Calculations on CdAl4As4S (space group R3m) (+1% biaxial strain in the (10-10) plane, other dimensions held) with r2SCAN meta-GGA (remark: without LO-TO splitting) yield an ω_max(Γ) of 445 cm⁻¹.

Calculations on monoclinic Sb₄S₅ (space group P2₁) (at 1 gigapascals) with r2SCAN+D3(BJ) (remark: without LO-TO splitting) yield an ω_max(Γ) of 357 cm⁻¹.

Calculations on Mg2LaAg (space group F-43m) with GGA-PBEsol (remark: without LO-TO splitting) yield an ω_max(Γ) of 223 cm⁻¹.

Calculations on monoclinic PbSn₂ZnS₄ (space group Cm) (+3% biaxial strain in (100), no Poisson relaxation) with r2SCAN meta-GGA (remark: without LO-TO splitting) yield an ω_max(Γ) of 316 cm⁻¹.